Within r²SCAN, a random mixed crystal of (Ag0.7335Cu0.2665)2ZnSnS4 (space group I-42m, no. 121) is found to have an average Ag–S bond length of 2.53 angstrom and an average Cu–S bond length of 2.32 angstrom.
A random mixed crystal of Sc0.75Zr0.25Ni2Sn (space group Fm-3m, no. 225) was studied in r²SCAN, where its average Sc–Ni bond length equals 2.71 angstrom and its average Zr–Ni bond length equals 2.67 angstrom.